DFT-r2SCAN run on rhombohedral potassium silver nickel bromide K2AgNiBr6 (No. 148) finished: lowest optical-branch frequency at the BZ center (negative for an imaginary mode) = 10.15 cm^-1
PET-OMat-S (machine-learned potential) run on tetragonal Pb2Sn2SSe3 (No. 99) finished: lowest optical-branch frequency at the BZ center (negative for an imaginary mode) = -28.46 cm^-1
DFT-PBEsol run on tetragonal intermetallic MgTi2Ga2 (No. 127) finished: lowest optical-branch frequency at the BZ center (negative for an imaginary mode) = 138.4 cm^-1
DFT-PBEsol run on tetragonal intermetallic WFe2Ni (No. 119) finished: lowest optical-branch frequency at the BZ center (negative for an imaginary mode) = 179.0 cm^-1
PET-OMAD-S (machine-learned potential) run on hexagonal intermetallic LaRuIn (No. 189) finished: lowest optical-branch frequency at the BZ center (negative for an imaginary mode) = 44.29 cm^-1
DFT-PBEsol run on LiTaCoGa (F-43m) finished: lowest optical-branch frequency at the BZ center (negative for an imaginary mode) = 193.3 cm^-1
EAM (force field) run on tetragonal intermetallic Pt2Pd3Cu (No. 123) finished: lowest optical-branch frequency at the BZ center (negative for an imaginary mode) = 59.83 cm^-1
DFT-PBEsol run on tetragonal intermetallic YScAg4 (No. 123) finished: lowest optical-branch frequency at the BZ center (negative for an imaginary mode) = 83.91 cm^-1
MACE-MPA-0 (machine-learned potential) run on monoclinic strontium calcium indium arsenide Sr2CaIn2As4 (No. 12) finished: lowest optical-branch frequency at the BZ center (negative for an imaginary mode) = 48.58 cm^-1
DFT (LDA) run on tetragonal BaMgAsH (No. 129) finished: lowest optical-branch frequency at the BZ center (negative for an imaginary mode) = 78.59 cm^-1
DFT-PBEsol run on tetragonal NiZrGeAs (No. 129) finished: lowest optical-branch frequency at the BZ center (negative for an imaginary mode) = 102.7 cm^-1
PET-MAD-S 1.6 (machine-learned potential) run on MoRu7 (P-6m2) finished: lowest optical-branch frequency at the BZ center (negative for an imaginary mode) = 53.90 cm^-1
PET-OMAD-S (machine-learned potential) run on trigonal tungsten aluminum nitride WAlN2 (No. 156) finished: lowest optical-branch frequency at the BZ center (negative for an imaginary mode) = 60.99 cm^-1
DFT-PBEsol run on hexagonal intermetallic Ti3Ru2Sn3 (No. 189) finished: lowest optical-branch frequency at the BZ center (negative for an imaginary mode) = 81.02 cm^-1
PET-OMAD-S (machine-learned potential) run on tetragonal magnesium lanthanum indium silicide Mg2LaInSi (No. 107) finished: lowest optical-branch frequency at the BZ center (negative for an imaginary mode) = 91.58 cm^-1
SevenNet-l3i5 (machine-learned potential) run on trigonal intermetallic Mg2MnPd3 (No. 164) (remark: not the ground state) finished: lowest optical-branch frequency at the BZ center (negative for an imaginary mode) = 39.14 cm^-1